formula & space group & system & method & remark & result \\
\hline
C2H8ClN5O & P-1 & at 2 GPa & LDA & - & calculated direct gap E$_{g}$,dir 4.451 eV \\
ScZr2Au3Al3 & Amm2 & +1% biaxial strain in the (001) plane & r²SCAN-L & - & average DOS within approximately ±0.2 eV of the Fermi level 0.436 states/eV per atom; strain energy 2.032 meV per atom; mean in-plane stress (negative in compression) 1.842 GPa \\
NiIr5 & Cmmm & +1% biaxial strain in the (001) plane & r2SCAN & - & average volume per atom 14 Å³ per atom \\
CoOsZrHf & F$\bar{4}$3m & - & PBEsol & - & bulk modulus B 193 GPa \\
BiMg$_{2}$SbO$_{6}$ & R$\bar{3}$ & - & MACE-MPA-0 (machine-learned potential) & - & formation energy -2.0 eV atom⁻¹ \\
C$_{4}$H$_{10}$NO$_{5}$Re & Pca2$_{1}$ & under 1.5 GPa & HSE06+D3 & doubtful & harmonic mean of the directional hole effective masses 8.061 m0 \\
Ag$_{7}$V$_{5}$ & C2/m & - & PBEsol & - & average volume per atom 15 Å³ per atom \\
Ga$_{2}$CdGeAs$_{4}$ & I$\bar{4}$2m & - & PET-OMat-S+D3(BJ) (machine-learned potential) & - & bulk modulus B 61 GPa \\
CoRu$_{3}$V$_{4}$ & P4/mmm & - & PBEsol & - & formation energy -0.2 eV atom⁻¹ \\
C$_{16}$H$_{4}$F$_{6}$N$_{2}$S$_{2}$ & P$\bar{1}$ & - & r²SCAN+D3(BJ) & doubtful & harmonic mean of the directional hole effective masses 5.962 m0 \\
C$_{6}$H$_{8}$As$_{2}$ & P2$_{1}$/c & - & HSE06+D3(BJ) & - & calculated energy band gap 1.7 eV \\
Mg$_{3}$P$_{2}$O$_{8}$ & Cmce & biaxially strained by +1% in the (001) plane & HSE06 & - & calculated direct gap E$_{g}$,dir 7.353 eV \\